Calculated properties

crystal; symmetry; case; theory; remark; result
Hf dopant on the Al sublattice at the (10-10)-plane 180° domain wall in wurtzite AlN; -; the zigzag inversion boundary IDB*, charge +1, one defect per 185 Å² of wall; r2SCAN+rVV10; -; "shortest bond length of Hf at its most favourable position at the domain wall 2.00 angstrom; AIM charge of Hf (Bader partitioning) at its optimal site at the domain wall 2.34 e; shortest Hf bond length in the preferred domain 2.02 angstrom; Bader partial charge of the hafnium atom in its preferred domain 2.33 e"
Si3N4; -; recoiling N atom, β-Si3N4 structure, on a threefold axis, bonded to 3 Si, 182-atom cell at 0 K, kicked along [-0.17 -0.01 0.19 -1], 70° from pointing at a bonded neighbour, on a line that passes 1.2 Å from the N atom 3.8 Å ahead, one trajectory after a recoil of 15.7 eV; RPBE on r2SCAN geometries; not checked against measurements; max. PE over trajectory frames (perfect lattice taken as zero) 12.30 eV
amorphous InGaZnO4 of low density (4.75 g/cm³); -; Zn atom (bonded to 4 O at 1.88 to 2.13 Å), defect-free, quenched sample 3; LAK on r2SCAN geometries; "such values missed their lab check; a learned potential made the glass"; ⁶⁷Zn quadrupole coupling C_Q (eQV_zz/h) -32.4 MHz
a-InGaZnO (In:Ga:Zn = 1:3:2); -; "Zn atom (bonded to 4 O; 3.38 Å from the defect) at interstitial H (charge -1; as H on metal; nearest metals Ga at 1.6 Å, Ga at 2.5 Å, Zn at 2.8 Å, Zn at 2.9 Å and Zn at 3.4 Å)"; r2SCAN meta-GGA; "not checked against measurements; a learned potential made the glass; usually not the lowest form at this charge; includes a lasting rearrangement of the glass; without the cell's charged background, about 0.2 eV higher per unit of positive charge; with the core hole its sign may differ"; "initial-state Zn 1s core-level shift (CLS) from the mean Zn binding energy in the defect-free film -0.04 eV; initial-state chemical shift of the Zn 1s XPS binding energy from the same atom's defect-free value 0.04 eV"
HCl-covered hydroxylated α-Al2O3(0001) (bridging OH 15.3 nm⁻², HCl 4.4 nm⁻²); -; removal of one surface atom as AlCl3(g), 1.37 nm² cell; HSE06//r2SCAN+rVV10; "not checked against measurements; an upper bound"; minimum removal energy over the sites sampled, any ligands coming from the surface 2.77 eV
TiSi2(001) (Strukturbericht C54, clean surface); -; O atom (bonded to H and C, and to Ti of the surface) of intact adsorbed acetylacetone (enol), coverage 0.64 per nm²; PBEsol ΔSCF on r2SCAN+rVV10 geometries; "not checked against measurements; the thin slab distorts; the surface is metastable, as it has a lower form"; core-level O 1s binding-energy shift (relative to O bonded to H and C in gaseous Hacac, after adding the adsorbate-free surface's work function) -1.59 eV
NbN; Fm-3m; in tension along [100], other stresses relaxed; r2SCAN meta-GGA; "this method missed its lab check; in r2SCAN the structure is unstable, or nearly so, even before it's strained; earlier instabilities weren't tested"; "ideal strength in tension (first peak of the true stress vs. strain curve) 30.3 GPa; normalised ideal strength σ_id/E 0.047"
missing O atom near the interface of amorphous Al2O3 with amorphous In3GaZn2O8; -; 1.1 Å into the amorphous In3GaZn2O8 from interface 1, at a site bonded to 1 Ga + 1 In + 1 Zn, Fermi level at the VBM of amorphous In3GaZn2O8, against O2 molecules; r2SCAN meta-GGA; "one site in one model; includes a wider rearrangement of the stack; not converged with the cell's size; not checked against measurements"; formation energy of the 0 charge state 3.74 eV
monoclinic HfO2; P21/c; point defect Co_i, charge +2, spin 1/2, about Ci symmetry, nucleus: Co with 4 O at 1.87 to 1.89 Å and 2 Hf at 2.53 Å, part of the defect and with the most spin; HSE06 hybrid DFT; "transition-metal guests' couplings missed their lab check; the orbital term is left out, and may be large"; "smallest-magnitude principal value of the ⁵⁹Co hyperfine tensor -17.9 MHz; ⁵⁹Co HFC principal value A_ii of intermediate magnitude 101 MHz; largest-magnitude principal value of the ⁵⁹Co hyperfine tensor 538 MHz; core spin-polarization correction to the ⁵⁹Co isotropic hyperfine parameter a_iso -244 MHz"
substrate-free film of 7 cation planes cut parallel to (110) from a halite-type MgO crystal (Fm-3m); -; bare; one-shot HSE06 on r2SCAN+rVV10 orbitals and geometries; "not checked against measurements; the k-mesh can miss a band edge"; "mean ionization potential (IP) of the top and bottom surfaces 5.69 eV; average electron affinity (EA) of the top and bottom surfaces 2.15 eV; computed E_gap (counting any surface states) 3.54 eV"
amorphous SiO2 with 4.1 OH per nm²; -; "band of the rock of CH3 bonded to C (mixed with the rock of CH3 bonded to N; the highest in wavenumber of 3 such; 3 modes per cell) at the reacting site before the step O-H* + O-Hf(NEtMe)3* → (O)2Hf(NEtMe)2* + HNEtMe (earlier: Hf(NEtMe)4 binds at O-H and loses NEtMe as HNEtMe), 1.5 nm² cell"; DFT (PBEsol); "not checked against measurements; one small patch, and a learned potential made the glass; rough, from few k-points"; per-cell infrared absorption intensity summed over x and y in the surface plane 11 km/mol
Si(111), with one Cl on each top Si atom; -; "etch step (*Si)2SiCl2 + F2(g) → (*Si)SiCl2F + *SiF (F2 breaking the Si-Si back bond; once the site has reacted with 1 Cl2), 1.15 nm² cell"; r2SCAN+rVV10; "not checked against measurements; an adsorbed atom starts beneath the surface; includes the strain of a crowded layer"; "E_ads before reaction (negative = bound) -0.12 eV; best-site reaction energy, ΔE_r, with the separated reactants as the zero of energy -7.93 eV"
isolated neutral Al–In atom pair; -; lowest electronic state found, relative to the separate atoms; scalar-relativistic LDA; not checked against measurements; "pair interaction energy at an interatomic distance of 0.5 Å 1193.7 eV; pair interaction energy at an interatomic distance of 0.6 Å 687.0 eV; pair interaction energy at an interatomic distance of 0.7 Å 424.3 eV; pair interaction energy at an interatomic distance of 0.8 Å 270.0 eV; pair interaction energy at an interatomic distance of 0.9 Å 167.3 eV; pair interaction energy at an interatomic distance of 1 Å 104.5 eV"
InN; P63mc; Sb on N's site at the inversion domain boundary of the type IDB* on (10-10), charge 0; PBEsol on r2SCAN geometries; not checked against measurements; "E_seg at the site nearest the fault plane, negative for binding 0.104 eV; E_seg at the most stable site near the fault, negative for binding -0.022 eV"
N overlayer of adatoms on Si-terminated TaSi2(10-12); -; 1.53 nm² cell; rev-vdW-DF2; "the surface itself rearranges; at best metastable in rev-vdW-DF2; lies above a mixture of thinner and denser layers in rev-vdW-DF2; may be far too high, as forms that rebuild the surface were set aside"; "electron work function at a surface coverage of 11.1 nm⁻² 4.92 eV; Bader net charge per adsorbed species (mean) at 11.1/nm² -1.91 e; electron work function at a surface coverage of 13.8 nm⁻² 5.42 eV; Bader net charge per adsorbed species (mean) at 13.8/nm² -1.98 e"
wurtzite GaN; P63mc; point defect Ge_Ga, charge +1, atom: Ga with 4 N at 1.93 to 1.99 Å, 3.2 Å from the defect; r2SCAN meta-GGA; -; "ground-state Bader charge of Ga 1.62 e; Δq_Bader(Ga) relative to the pristine bulk 0.01 e"
clean W(110); -; inhibitor layer of benzaldehyde (bound by benzaldehyde → C7H5O* + ½ H2), 1.48 nm² cell; rev-vdW-DF2//r2SCAN+rVV10; r2SCAN+rVV10 missed its lab check on layers' densities and losses; "reaction energy per molecule for raising the grafting density from 0 to 0.7 nm⁻² -3.63 eV; reaction energy per molecule for raising the grafting density from 0.7 to 1.3 nm⁻² -3.76 eV; reaction energy per molecule for raising the grafting density from 1.3 to 2 nm⁻² -3.12 eV; reaction energy per molecule for raising the grafting density from 2 to 2.7 nm⁻² -1.25 eV"
4H-SiC; P63mc; Ta on Si's site, 4H polytype, quasi-cubic (k) Si site, charge +1, no free-carrier scattering, averaged over directions; PBEsol (partly with r2SCAN force constants) + T-matrix and Boltzmann transport; "the same calculation in r2SCAN missed its lab check on dopants that give free carriers; the defect's scattering is probably a little low; from a small supercell, whose images affect the defect strongly"; "defect concentration giving Δκ_L/κ_L,0 = −10% at 300 K 7.2e+17 per cm³; defect concentration giving Δκ_L/κ_L,0 = −50% at 300 K 2.5e+19 per cm³"
gaseous MoH(O)2I; -; -; ωB97X-D3(BJ); -; molecular dipole moment 1.96 D
the reaction chd* → cyclo[CH2CHCHCHCHCH]* + H* on Mo/N-terminated β-Mo2N(001); -; chd: 1,3-cyclohexadiene; rev-vdW-DF2; -; "carbon-hydrogen distance in the activated complex (bond being broken) 1.53 angstrom; magnitude of the imaginary frequency at the transition state in the rigid-slab approximation 849 cm⁻¹; net charge on the adsorbate at the saddle point (Bader partitioning) -0.83 e; ZPE correction to the forward barrier -0.14 eV"
gaseous CH3CF2; -; name: 1,1-difluoroethyl radical; ωB97X-D3(BJ); -; "length of the C–F bond 1.338 angstrom; C-C internuclear distance 1.490 angstrom; r_min(C–H bond) 1.090 angstrom; longest bonded C–H distance 1.097 angstrom"
TiCl3 adsorbed on N/Ti-terminated TiN(100); -; -; r2SCAN+rVV10//rev-vdW-DF2; the same calculation in rev-vdW-DF2 missed its lab check; "ΔE_ads (negative for stable adsorption) -3.58 eV; formation energy relative to Ti(s), HCl(g) and H2(g) -6.62 eV"
clean Si0.5Ge0.5(001)-(2×1) surface, pseudomorphically strained to Si (−2.0% strain); -; reaction GeH4(g) → GeH3* + H* (dissociative adsorption) at the two atoms of one dimer (bare Ge and bare Ge), 2.36 nm² cell; r2SCAN+rVV10; "this method missed its lab check on barriers; one random arrangement of the alloy"; "E_a from the adsorbed state 0.65 eV; ΔE_TS with reactants at infinite separation as reference 0.28 eV; reverse reaction barrier 1.94 eV; effective energy barrier (largest climb from any state to any later state on the path) 0.65 eV"
amorphous indium gallium oxide with an atomic In:Ga ratio of 2:1; -; "O atom (bonded to 3 In and 1 Ga; 3.92 Å from the defect) at interstitial H (charge -1; as a hydroxyl; nearest metals In at 2.4 Å, In at 2.6 Å, In at 2.7 Å, In at 2.8 Å and Ga at 3.1 Å)"; LAK on r2SCAN geometries; "such values missed their lab check; a learned potential made the glass; metals trap two of the electrons, and in HSE06 such forms are almost never as stable as charge +1"; ¹⁷O NMR quadrupolar coupling parameter C_Q -1.97 MHz
the gas-phase dissociative electron attachment e⁻ + CH2FCH=CH2 → CH2FCCH2 + H⁻; -; parent molecule: 3-fluoropropene; PBE0-D3(BJ)//ωB97X-D3(BJ); not checked against measurements; 0 K thermochemical threshold energy 3.89 eV
reaction 2 Ir(Me-amd)(CO)2(g) + 11 AlH3(N(CH3)3)(g) → Ir2Al9(s) + 2 AlH2(Me-amd)(g) + 11 N(CH3)3(g) + 4 CO(g) + 29/2 H2(g); -; Me-amd: N,N'-dimethylacetamidinate; optB88-vdW//rev-vdW-DF2; this method missed its lab check, putting depositions too far uphill; "ΔE_elec of reaction -2.91 eV; Gibbs free energy of reaction at 200 °C and 1 bar partial pressure of each gas -14.61 eV; Gibbs free energy of reaction at 300 °C and 1 bar partial pressure of each gas -16.85 eV; Gibbs free energy of reaction at 400 °C and 1 bar partial pressure of each gas -19.11 eV"
aqueous cleavage of the Si-O bond of Si(OH)-O at a corner of the prism Si6O9, on the edge between its two triangles, whose other corners bear H (a cluster model of SiO2) by OH⁻; -; 3 further explicit waters, etchant at 1 mol/L, associative path; r2SCAN-D4/SMD//B3LYP-D4; this method missed its lab check; "Gibbs free energy of activation ΔG‡ at 25 °C for the greatest climb from the reactants or any previously reached minimum 65.5 kJ/mol; per-bond log10 TST rate (rate in s⁻¹) for 1 M etchant at T = 25 °C 1.3"
reaction of H2O with In(OH)2(SbH2)(H2O) in water to give In(OH)3(H2O) and SbH3; -; undissociated molecules at 1 mol/L in pure water, no explicit solvent; r2SCAN-D4/SMD//B3LYP-D4; checked against only a few measurements; Gibbs free energy change for the reaction at 25 °C 56.3 kJ/mol
SiF2 adsorbed on the Ir(111)(2×2)-O surface with O in fcc hollows at 1/4 ML; -; coverage 0.98 per nm², intact; r2SCAN+rVV10; "not checked against measurements; a bond of the surface opens"; binding energy to the surface (negative if bound) -3.98 eV
polar o-phase (Pca21) ZrO2 (101) film with 16 layers of metal ions and vacuum on both sides; -; polar axis c, bare, faces named by its polarization as cut; r2SCAN+rVV10; "not checked against measurements; the film left that phase as it relaxed, and what it became depends on the search"; "mean bond length in cation plane 7 from the P+ surface 2.156 angstrom; mean bond length in cation plane 8 from the P+ surface 2.154 angstrom; mean bond length in cation plane 9 from the P+ surface 2.154 angstrom; mean bond length in cation plane 10 from the P+ surface 2.156 angstrom; mean bond length in cation plane 11 from the P+ surface 2.150 angstrom; mean bond length in cation plane 12 from the P+ surface 2.156 angstrom"
adlayer of atomic Si on Si-terminated IrSi(011) (axes b < a < c); -; 1.57 nm² cell; RPBE//rev-vdW-DF2; "not checked against measurements; at best metastable in rev-vdW-DF2"; "average formation energy per adsorbate at a coverage of 15.3 nm⁻², relative to gas-phase SiH4 and H2 -0.08 eV; average formation energy per adsorbate at a coverage of 17.8 nm⁻², relative to gas-phase SiH4 and H2 0.09 eV"
gas-phase reaction e + CH3CHFCH3 → CH3CHFCH2⁺ + H + 2e with rearrangement of the fragment ion; -; parent molecule: 2-fluoropropane; r2SCAN-D4//ωB97X-D3(BJ); -; 0 K thermochemical threshold energy 11.00 eV